Simulation summary

Task: estimate the HSE06 on r²SCAN geometries result for a Ga atom (bonded to 5 O; 3.79 Å from the defect) at an O vacancy (charge +2; the missing O was bonded to 2 In and 1 Ga; nearest metals Ga at 2.1 Å, In at 2.4 Å, In at 2.4 Å, In at 3.5 Å and Ga at 3.7 Å) in amorphous phase of In-Ga-Zn-O with 3:2:1 cation stoichiometry (remark: such values missed their lab check; a learned potential made the glass).
Answer: ⁷¹Ga C_Q 25.2 MHz

Task: estimate the LAK on r²SCAN geometries result for a Ga atom (with a share of the trapped electrons; neighbours O at 1.85, 1.87 and 2.06 Å; nearest metal Ga at 2.47 Å; 1.79 Å from the defect) at an O vacancy holding one H (charge -1; as H on metal; the missing O was bonded to 1 In, 2 Ga and 1 Zn; nearest metals Ga at 1.6 Å, Ga at 1.8 Å, Zn at 2.5 Å, In at 2.8 Å and Ga at 3.3 Å) in amorphous phase of In-Ga-Zn-O with 2:3:1 cation stoichiometry (remark: such values missed their lab check; a learned potential made the glass; metals trap two of the electrons, and in HSE06 such forms are almost never as stable as charge +1).
Answer: ⁷¹Ga C_Q 36.0 MHz and electric field gradient asymmetry parameter 0.58

Q: What does LAK on r²SCAN geometries give for a Ga atom (bonded to 3 O; to 4 O without the defect; 1.84 Å from the defect) at an O vacancy (charge 0; the missing O was bonded to 2 Ga and 1 Zn; nearest metals Zn at 1.5 Å, Ga at 1.6 Å, Ga at 1.8 Å, Ga at 3.1 Å and Ga at 3.3 Å) in non-crystalline Ga-Zn oxide of metal composition Ga:Zn = 2:1 (remark: such values missed their lab check; a learned potential made the glass)?
A: The ⁷¹Ga C_Q is 21.3 MHz.

Task: estimate the r²SCAN with semicore states result for a Ga atom (bonded to 5 O at 1.88 to 2.02 Å) in amorphous form of Ga2O3 (no defects, quench #5) (remark: such values missed their lab check; a learned potential made the glass).
Answer: ⁷¹Ga C_Q 11.0 MHz